Computed values

## B2 Ni1 Rh5 Zn2 (P4/mbm, #127)
DFT (r2SCAN) results
number of 3d electrons per nickel atom in filled states: 8.7
centroid of the occupied Ni 3d PDOS (E_F = 0): -2.12 eV
number of 4d electrons per rhodium atom in filled states: 8.4
centroid of the occupied Rh 4d PDOS (E_F = 0): -2.87 eV
number of 3d electrons per zinc atom in filled states: 10
centroid of the occupied Zn 3d PDOS (E_F = 0): -7.11 eV

## TiP2Se6 (Fdd2)
r2SCAN+rVV10 results
number of 3d electrons per titanium atom in filled states: 2.6
normalized first moment of the occupied Ti 3d projected density of states about the VBM: -2.17 eV
number of 3p electrons per phosphorus atom in filled states: 3.0
number of 4p electrons per selenium atom in filled states: 4.4
normalized first moment of the occupied Se 4p projected density of states about the VBM: -2.22 eV

## Ga1 La1 Pt1 (Pnma, #62)
DFT (r2SCAN) results
number of 5d electrons per lanthanum atom in filled states: 2.2
centroid of the occupied La 5d PDOS (E_F = 0): -2.81 eV
number of 4f electrons per lanthanum atom in filled states: 0.2
centroid of the occupied La 4f PDOS (E_F = 0): -2.10 eV
number of 5d electrons per platinum atom in filled states: 8.9
centroid of the occupied Pt 5d PDOS (E_F = 0): -3.54 eV

## Np1 O12 Rb2 Ta3 (R-3m, #166)
DFT (r2SCAN) results
number of 5d electrons per tantalum atom in filled states: 2.3
normalized first moment of the occupied Ta 5d projected density of states about the VBM: -3.48 eV
number of 2p electrons per oxygen atom in filled states: 4.8
normalized first moment of the occupied O 2p projected density of states about the VBM: -2.23 eV

## Mn1 Se4 Zr1 (C2/m, #12)
r2SCAN+rVV10 results
number of 3d electrons per manganese atom in filled states: 5.3
centroid of the occupied Mn 3d PDOS (E_F = 0): -3.50 eV
number of 4d electrons per zirconium atom in filled states: 2.7
number of 4p electrons per selenium atom in filled states: 4.5
centroid of the occupied Se 4p PDOS (E_F = 0): -2.74 eV

## C2H8N2O3Pt (P2_12_12_1, #19)
r2SCAN+rVV10 results
number of 2p electrons per nitrogen atom in filled states: 4.3
normalized first moment of the occupied N 2p projected density of states about the VBM: -6.75 eV
number of 1s electrons per hydrogen atom in filled states: 0.5
normalized first moment of the occupied H 1s projected density of states about the VBM: -7.06 eV
number of 5d electrons per platinum atom in filled states: 8.5
normalized first moment of the occupied Pt 5d projected density of states about the VBM: -1.53 eV

## chalcopyrite beryllium silicon nitride (I-42d, #122)
DFT (r2SCAN) results
number of 3p electrons per silicon atom in filled states: 1.1
normalized first moment of the occupied Si 3p projected density of states about the VBM: -4.05 eV
number of 2p electrons per nitrogen atom in filled states: 4.4
normalized first moment of the occupied N 2p projected density of states about the VBM: -2.82 eV

## Cr1 Rb4 S4 (P4_2/nmc, #137)
r2SCAN+rVV10 results
number of 4p electrons per rubidium atom in filled states: 6.0
normalized first moment of the occupied Rb 4p projected density of states about the VBM: -11.06 eV
number of 3d electrons per chromium atom in filled states: 4.8
normalized first moment of the occupied Cr 3d projected density of states about the VBM: -2.54 eV
number of 3p electrons per sulfur atom in filled states: 5.0
normalized first moment of the occupied S 3p projected density of states about the VBM: -2.04 eV

## F6 Sn1 V1 Zn1 (P-31c, #163)
r2SCAN+U results
number of 3d electrons per vanadium atom in filled states: 3.4
normalized first moment of the occupied V 3d projected density of states about the VBM: -0.73 eV
number of 2p electrons per fluorine atom in filled states: 5.7
normalized first moment of the occupied F 2p projected density of states about the VBM: -6.43 eV

## Fe1 Ge1 V1 (C2/m, #12)
DFT (r2SCAN) results
number of 4p electrons per germanium atom in filled states: 3.2
centroid of the occupied Ge 4p PDOS (E_F = 0): -4.29 eV

## Ru2 Sb2 Ta1 V1 (Pm, #6)
DFT (r2SCAN) results
number of 5s electrons per antimony atom in filled states: 1.5
normalized first moment of the occupied Sb 5s projected density of states about the VBM: -10.17 eV
number of 5p electrons per antimony atom in filled states: 3.5
normalized first moment of the occupied Sb 5p projected density of states about the VBM: -3.70 eV

## Ga1 Ni6 Te2 (I4mm, #107)
DFT (r2SCAN) results
number of 5s electrons per tellurium atom in filled states: 1.8
centroid of the occupied Te 5s PDOS (E_F = 0): -12.54 eV
number of 5p electrons per tellurium atom in filled states: 4.3
centroid of the occupied Te 5p PDOS (E_F = 0): -4.63 eV

## Gd1 O6 Pa1 Ra2 (Fm-3m, #225)
DFT (r2SCAN) results
number of 5d electrons per gadolinium atom in filled states: 1.3
normalized first moment of the occupied Gd 5d projected density of states about the VBM: -2.51 eV
number of 4f electrons per gadolinium atom in filled states: 7.1
normalized first moment of the occupied Gd 4f projected density of states about the VBM: -1.98 eV
number of 6d electrons per protactinium atom in filled states: 1.8
normalized first moment of the occupied Pa 6d projected density of states about the VBM: -2.91 eV

## C16H14O2 (P2_12_12, #18)
r2SCAN+rVV10 results
number of 2p electrons per carbon atom in filled states: 2.8
normalized first moment of the occupied C 2p projected density of states about the VBM: -4.38 eV
number of 1s electrons per hydrogen atom in filled states: 0.7
normalized first moment of the occupied H 1s projected density of states about the VBM: -5.18 eV
number of 2p electrons per oxygen atom in filled states: 4.6
normalized first moment of the occupied O 2p projected density of states about the VBM: -2.94 eV

## Cl8 Cs3 Mg1 Rb3 (R-3m, #166)
r2SCAN+rVV10 results
number of 5p electrons per cesium atom in filled states: 6.0
normalized first moment of the occupied Cs 5p projected density of states about the VBM: -6.11 eV
number of 4p electrons per rubidium atom in filled states: 6.0
normalized first moment of the occupied Rb 4p projected density of states about the VBM: -8.44 eV
number of 3p electrons per chlorine atom in filled states: 5.8
normalized first moment of the occupied Cl 3p projected density of states about the VBM: -0.66 eV

## Ca2 O7 Te2 (Cm, #8)
DFT (r2SCAN) results
number of 5s electrons per tellurium atom in filled states: 1.0
normalized first moment of the occupied Te 5s projected density of states about the VBM: -8.56 eV
number of 5p electrons per tellurium atom in filled states: 1.6
normalized first moment of the occupied Te 5p projected density of states about the VBM: -4.46 eV
number of 2p electrons per oxygen atom in filled states: 5.1
normalized first moment of the occupied O 2p projected density of states about the VBM: -2.29 eV

## Se6 Sr2 Tl3 U1 (C2/m, #12)
r2SCAN+rVV10 results
number of 6s electrons per thallium atom in filled states: 1.9
normalized first moment of the occupied Tl 6s projected density of states about the VBM: -4.14 eV
number of 6p electrons per thallium atom in filled states: 1.0
number of 6d electrons per uranium atom in filled states: 2.7
number of 5f electrons per uranium atom in filled states: 2.8
normalized first moment of the occupied U 5f projected density of states about the VBM: -0.67 eV

## Ni1 S1 Y2 (Cmcm, #63)
DFT (r2SCAN) results
number of 4d electrons per yttrium atom in filled states: 2.1
centroid of the occupied Y 4d PDOS (E_F = 0): -2.70 eV
number of 3d electrons per nickel atom in filled states: 8.9
centroid of the occupied Ni 3d PDOS (E_F = 0): -1.86 eV
number of 3p electrons per sulfur atom in filled states: 4.6
centroid of the occupied S 3p PDOS (E_F = 0): -5.26 eV

## O12 P3 Ta1 Zr1 (R3c, #161)
DFT (r2SCAN) results
number of 4d electrons per zirconium atom in filled states: 1.7
normalized first moment of the occupied Zr 4d projected density of states about the VBM: -3.84 eV
number of 5d electrons per tantalum atom in filled states: 2.3
normalized first moment of the occupied Ta 5d projected density of states about the VBM: -4.64 eV
number of 3p electrons per phosphorus atom in filled states: 1.0
normalized first moment of the occupied P 3p projected density of states about the VBM: -5.12 eV

## Cu1 La1 Ra1 Te3 (Cmcm, #63)
r2SCAN+rVV10 results
number of 5d electrons per lanthanum atom in filled states: 2.0
number of 4f electrons per lanthanum atom in filled states: 0.2
normalized first moment of the occupied La 4f projected density of states about the VBM: -1.19 eV
number of 3d electrons per copper atom in filled states: 9.8
normalized first moment of the occupied Cu 3d projected density of states about the VBM: -1.79 eV
number of 5s electrons per tellurium atom in filled states: 1.8

## In1 Pt2 Y2 (Cmmm, #65)
DFT (r2SCAN) results
number of 5p electrons per indium atom in filled states: 2.3
centroid of the occupied In 5p PDOS (E_F = 0): -2.27 eV

## double perovskite Ba2LuReO6
DFT (r2SCAN) results
number of 5p electrons per barium atom in filled states: 5.9
centroid of the occupied Ba 5p PDOS (E_F = 0): -13.05 eV
number of 5d electrons per lutetium atom in filled states: 1.3
centroid of the occupied Lu 5d PDOS (E_F = 0): -4.78 eV
number of 4f electrons per lutetium atom in filled states: 14
centroid of the occupied Lu 4f PDOS (E_F = 0): -3.83 eV

## As1 Sb2 (C2/m, #12)
r2SCAN+rVV10 results
number of 4p electrons per arsenic atom in filled states: 3.4
centroid of the occupied As 4p PDOS (E_F = 0): -3.51 eV

## Ca1 F1 Mg1 Mn1 O4 (C2/c, #15)
r2SCAN+U results
number of 3d electrons per manganese atom in filled states: 4.8
normalized first moment of the occupied Mn 3d projected density of states about the VBM: -4.30 eV
number of 2p electrons per oxygen atom in filled states: 5.0
normalized first moment of the occupied O 2p projected density of states about the VBM: -2.89 eV
number of 2p electrons per fluorine atom in filled states: 5.8
normalized first moment of the occupied F 2p projected density of states about the VBM: -4.37 eV